TaVO5 (tantalum vanadium oxide) (P21/m, no. 11), +4.5% [100]/[010] shear strain by SCAN (remark: doubtful) => electron effective mass 3.91 m_e
Mg3Zn5O8 (Imm2) by DFT-LDA => electron effective mass 0.23 m_e
BaPbZr2O6 (Amm2), +4.5% biaxial strain in the (001) plane by AM05 => electron effective mass 0.73 m_e
tetragonal ZrO2 by DFT (PBE) => electron effective mass 0.82 m_e
Sb2AsPO8 (C2, no. 5) by DFT (PBEsol) => electron effective mass 0.98 m_e
cubic BaTiO3 (Pm-3m, no. 221), +3.6% [001]/[110] shear strain by r2SCAN meta-GGA => electron effective mass 0.64 m_e [expt.: unstrained BaTiO3 (P4mm): electron mass = 6.5 m_e]
ordered Hf0.5Zr0.5O2 (P21/m, no. 11), +2.25% [001]/[010] shear strain by DFT (PBE) => electron effective mass 0.90 m_e
ordered Cd0.2Zn0.8S0.8Te0.1Se0.1 (Pm, no. 6), +1.5% axial strain in the [100] direction by DFT (PBE) => electron effective mass 0.14 m_e
ordered Hg0.5Zn0.5S (P3m1, no. 156) by r2SCAN meta-GGA => electron effective mass 0.10 m_e
Sr3MgPtO6 (strontium magnesium platinum oxide) (R-3c, no. 167) by DFT-LDA (remark: doubtful) => electron effective mass 2.86 m_e
InNbC2 (indium niobium carbide) (P63mc, no. 186), +2.4% (11-20) biaxial strain, out-of-plane dimension fixed by DFT (PBEsol) (remark: doubtful) => electron effective mass 0.77 m_e
InGaAlAs3 (indium gallium aluminum arsenide) (P63mc, no. 186) by r2SCAN meta-GGA => electron effective mass 0.06 m_e
CaPbHfTiO6 (Pm, no. 6), external pressure of 3 GPa by LAK (remark: doubtful: the cells may differ in a second way, such as a distortion that only some of them made, so their differences needn't come from the stated change) => electron effective mass 1.47 m_e
AuAlF4 (Cmmm), on the lattice of AgAlF4 by DFT (PBEsol) => electron effective mass 0.67 m_e
pyrite-type RuS2 (Pa-3) by r2SCAN meta-GGA => electron effective mass 0.37 m_e
ordered In0.5Al0.5N (P-6m2, no. 187), external pressure of 16 GPa by DFT (PBE) => electron effective mass 0.17 m_e